{"formula": "a 5-atom Pd cluster on Ir(111)", "case": "lowest form found, unreacted with the surface", "xc": "r²SCAN+rVV10", "remark": "this method missed its lab check; this method wrongly makes the bulk metal magnetic", "formation energy per atom with respect to bulk metal [eV]": 0.16}
{"formula": "Ru_4 cluster on the hydroxylated (-111) surface of monoclinic HfO2 with 2.3 nm⁻² terminal OH and 2.3 nm⁻² bridging OH", "case": "most stable structure located, not reacted with the substrate", "xc": "rev-vdW-DF2", "remark": "the same calculation in r2SCAN+rVV10 missed its lab check; rests on an intact structure that is metastable against reacting with the surface", "formation energy per atom with respect to bulk metal [eV]": 2.93, "average binding energy per atom of the supported cluster, free-atom reference (positive = bound) [eV]": 4.23, "energy to split into supported clusters of 2 and 2 atoms [eV]": 2.98}
{"formula": "cluster of 3 Pd atoms on a single layer of 1T-HfS2", "case": "most stable structure located, not reacted with the substrate", "xc": "r²SCAN+rVV10", "remark": "this method missed its lab check; this method wrongly makes the bulk metal magnetic", "formation energy per atom with respect to bulk metal [eV]": 0.95}
{"formula": "Ir_3 on Cl-terminated Si(100)-(2×1), one Cl per dimer atom", "case": "lowest-energy motif found, surface reactions not excluded", "xc": "PBEsol", "remark": "the same calculation in r2SCAN+rVV10 missed its lab check; may include a change of the surface itself; an atom lies within the surface; the lowest form lies wholly beneath the top layer; it reacts with the surface, and a lower structure may well be missing", "formation energy per atom with respect to bulk metal [eV]": 0.54}
{"formula": "4-atom cobalt nucleus on the clean RuAl(110) surface", "case": "most stable structure located, not reacted with the substrate", "xc": "r²SCAN+rVV10", "remark": "this method missed its lab check; a larger cell may hold a lower, longer shape; the program warned about an electronic state; the slab's magnetism may be an artefact; the reference is hcp Co, though this method puts fcc lower", "formation energy per atom with respect to bulk metal [eV]": 0.62}
{"formula": "6-atom palladium nucleus on the clean RuO2(110) surface", "case": "most stable structure located, not reacted with the substrate", "xc": "r²SCAN+rVV10", "remark": "this method missed its lab check; the slab's magnetism may be an artefact; this method wrongly makes the bulk metal magnetic", "formation energy per atom with respect to bulk metal [eV]": 1.03}
{"formula": "6-atom tungsten cluster on the bare (110) surface of rutile TiO2", "case": "most stable structure located, not reacted with the substrate", "xc": "rev-vdW-DF2", "remark": "the same calculation in r2SCAN+rVV10 missed its lab check; depends on the slab's thickness", "formation energy per atom with respect to bulk metal [eV]": 2.26, "average binding energy per atom of the supported cluster, free-atom reference (positive = bound) [eV]": 6.47}
{"formula": "Ni_3/ML-MoTe2 (ML = monolayer)", "case": "most stable structure located, not reacted with the substrate", "xc": "r²SCAN+rVV10", "remark": "this method missed its lab check; an atom lies within the surface; rests on an intact structure that is metastable against reacting with the surface; the flat form isn't level", "formation energy per atom with respect to bulk metal [eV]": 1.11, "average binding energy per atom of the supported cluster, free-atom reference (positive = bound) [eV]": 3.74}
{"formula": "W6 supported on trimethylsilylated α-cristobalite SiO2(101) with OSiMe3 and OH surface densities of 2.4 and 2.4 nm⁻², respectively", "case": "most stable structure located, not reacted with the substrate", "xc": "PBEsol", "remark": "the same calculation in r2SCAN+rVV10 missed its lab check; may include a change of the surface itself; an atom lies within the surface; rests on an intact structure that is metastable against reacting with the surface", "formation energy per atom with respect to bulk metal [eV]": 3.59, "average binding energy per atom of the supported cluster, free-atom reference (positive = bound) [eV]": 5.55, "energy to split into supported clusters of 4 and 2 atoms [eV]": 7.54}